Within SevenNet-l3i5 (machine-learned potential), Ca4AsPF2 (space group Pmm2) is found to have a formation energy per atom of -2.2 eV atom⁻¹. Within HSE06 hybrid DFT, TiPtSi (space group F-43m) (remark: doubtful: it includes the strain energy of another functional's geometry) is found to have a formation energy per atom of -1.1 eV atom⁻¹. Ta2Al (space group P63/mmc) was studied in PET-MAD-S 1.6 (machine-learned potential), where its formation energy per atom equals -0.2 eV atom⁻¹. As measured, Ta2Al (P42/mnm) has a formation enthalpy of -34.2 kJ/mol (298 K, Knudsen effusion mass spectrometry). Within DFT-LDA, HfTa2 (space group P-62m) (remark: doubtful: it includes the strain energy of another functional's geometry) is found to have a formation energy per atom of 0.3 eV atom⁻¹. Within DFT (PBEsol), Cd3Mg3S4Te2 (space group P3m1) is found to have a formation energy per atom of -0.8 eV atom⁻¹. Mg2Si2GeO8 (space group C2) was studied in DFT (PBEsol), where its formation energy per atom equals -2.6 eV atom⁻¹. Within optB88-vdW, Ca4H6BrCl (space group C2/m) (remark: doubtful: it includes the strain energy of another functional's geometry) is found to have a formation energy per atom of -1.2 eV atom⁻¹. Pt3Te4Se2 (space group R3) was studied in rev-vdW-DF2, where its formation energy per atom equals -0.4 eV atom⁻¹. YC6 (space group R-3m) was studied in DFT (PBEsol), where its formation energy per atom equals -0.1 eV atom⁻¹. Within r2SCAN meta-GGA, NbMo4Si (space group Amm2) is found to have a formation energy per atom of -0.1 eV atom⁻¹. Within DFT (PBEsol), CaMg5Ge2O2 (space group Imm2) is found to have a formation energy per atom of -1.2 eV atom⁻¹. Within PET-OMat-S+D3(BJ) (machine-learned potential), Sn2HfS3Se3 (space group P3m1) is found to have a formation energy per atom of -0.8 eV atom⁻¹. In3AlN2As2 (space group C2) was studied in r2SCAN meta-GGA, where its formation energy per atom equals -0.3 eV atom⁻¹. Rb6Au4BrCl (space group I4/mmm) was studied in MACE-MPA-0 (machine-learned potential), where its formation energy per atom equals -0.8 eV atom⁻¹. Pb4MgS5 (space group R-3m) was studied in r2SCAN meta-GGA, where its formation energy per atom equals -0.8 eV atom⁻¹. Within MACE-MPA-0 (machine-learned potential), CaTl2SnSe4 (space group I-42m) is found to have a formation energy per atom of -0.8 eV atom⁻¹. Within r2SCAN+SOC, VWP2 (space group Pmc21) is found to have a formation energy per atom of -0.6 eV atom⁻¹. Within OFR2, AlInNb2O8 (space group P2) is found to have a formation energy per atom of -2.6 eV atom⁻¹. Within r2SCAN+SOC, PdZn2 (space group Fm-3m) is found to have a formation energy per atom of -0.2 eV atom⁻¹. NbNi2Al (space group P63/mmc) was studied in r2SCAN meta-GGA, where its formation energy per atom equals -0.5 eV atom⁻¹. chalcopyrite MgSnSb2 was studied in PET-OMAD-S (machine-learned potential), where its formation energy per atom equals -0.1 eV atom⁻¹. TiNbWN3 (space group Cm) was studied in MS-PBEl (remark: doubtful: it includes the strain energy of another functional's geometry), where its formation energy per atom equals -1.0 eV atom⁻¹. Within PET-OMAD-S (machine-learned potential), Pb3ZnSTeSe2 (space group Amm2) is found to have a formation energy per atom of -0.4 eV atom⁻¹. Ba3AlO (space group Pm-3m) was studied in SevenNet-0 (machine-learned potential), where its formation energy per atom equals -1.1 eV atom⁻¹.